DFT-HSE06 run on monoclinic ZrO2 (P21/c), Cl on O's site next to Nb on Zr's site, charge +1, spin 1/2, on the O site with 3 Zr at a mean 2.09 Å, about C1 symmetry, nucleus: Cl with 1 Nb at 2.37 Å, 2 Zr at 2.45 to 2.62 Å and 3 O at 2.63 to 2.70 Å, part of the defect, 2.37 Å from the atom with the most spin (remark: the isotropic part lacks core polarization; in a test radical the isotropic part was over 25% off the all-electron value) finished: ³⁵Cl principal hyperfine coupling constant of smallest magnitude = -1.88 MHz, ³⁵Cl principal hyperfine coupling constant of intermediate magnitude = -5.83 MHz, ³⁵Cl principal hyperfine coupling constant of largest magnitude = -8.46 MHz